DFT-r2SCAN gives CoPdAs6 (space group C2/m, no. 12) a N_3d(EF) of Co in states/(eV·Co atom) of 0.81, a N_4d(EF) of Pd in states/(eV·Pd atom) of 0.42, a N_4s(EF) of As in states/(eV·As atom) of 0.072 and a N_4p(EF) of As in states/(eV·As atom) of 0.22.
r²SCAN+rVV10 gives Co2TaSe3 (space group P21/m) a N_3d(EF) of Co in states/(eV·Co atom) of 0.058, a N_5d(EF) of Ta in states/(eV·Ta atom) of 0.061 and a N_4p(EF) of Se in states/(eV·Se atom) of 0.025.
DFT-r2SCAN predicts that LaCuGe (space group P-6m2) has a N_5d(EF) of La in states/(eV·La atom) of 0.77, a N_4f(EF) of La in states/(eV·La atom) of 0.056, a N_3d(EF) of Cu in states/(eV·Cu atom) of 0.050, a N_4s(EF) of Ge in states/(eV·Ge atom) of 0.005 and a N_4p(EF) of Ge in states/(eV·Ge atom) of 0.22.
DFT-r2SCAN predicts that Li2YMnSe4 (space group P2/m) has a N_4d(EF) of Y in states/(eV·Y atom) of 0.049, a N_3d(EF) of Mn in states/(eV·Mn atom) of 0.39 and a N_4p(EF) of Se in states/(eV·Se atom) of 0.33.
DFT-r2SCAN gives La2Pd2Si (space group C2/c, no. 15) a N_5d(EF) of La in states/(eV·La atom) of 0.44, a N_4f(EF) of La in states/(eV·La atom) of 0.043, a N_4d(EF) of Pd in states/(eV·Pd atom) of 0.10 and a N_3p(EF) of Si in states/(eV·Si atom) of 0.18.
DFT-r2SCAN gives Cs2BaCu3F12 (space group C2/m, no. 12) a N_5d(EF) of Ba in states/(eV·Ba atom) of 0.001, a N_3d(EF) of Cu in states/(eV·Cu atom) of 0.77 and a N_2p(EF) of F in states/(eV·F atom) of 0.10.
DFT-r2SCAN gives Sc4CoPt (space group C2/c) a N_3d(EF) of Sc in states/(eV·Sc atom) of 0.86, a N_3d(EF) of Co in states/(eV·Co atom) of 0.31 and a N_5d(EF) of Pt in states/(eV·Pt atom) of 0.13.
DFT-r2SCAN predicts that Ba6RhZn2 (space group P2_1/c, no. 14) has a N_5d(EF) of Ba in states/(eV·Ba atom) of 0.81, a N_4d(EF) of Rh in states/(eV·Rh atom) of 0.15 and a N_3d(EF) of Zn in states/(eV·Zn atom) of 0.003.
DFT-r2SCAN gives RuPt3 (space group P4/mmm, no. 123) a N_4d(EF) of Ru in states/(eV·Ru atom) of 1.82 and a N_5d(EF) of Pt in states/(eV·Pt atom) of 0.89.
DFT-r2SCAN gives CaSc5Ag6 (space group Immm, no. 71) a N_3d(EF) of Ca in states/(eV·Ca atom) of 0.50, a N_3d(EF) of Sc in states/(eV·Sc atom) of 1.03 and a N_4d(EF) of Ag in states/(eV·Ag atom) of 0.063.
DFT-r2SCAN predicts that Zr3Mn4Ge4 (space group Immm, no. 71) has a N_4d(EF) of Zr in states/(eV·Zr atom) of 0.55, a N_3d(EF) of Mn in states/(eV·Mn atom) of 0.63, a N_4s(EF) of Ge in states/(eV·Ge atom) of 0.011 and a N_4p(EF) of Ge in states/(eV·Ge atom) of 0.10.
DFT-r2SCAN gives Cu5Zn (space group Amm2, no. 38) a N_3d(EF) of Cu in states/(eV·Cu atom) of 0.095 and a N_3d(EF) of Zn in states/(eV·Zn atom) of 0.008.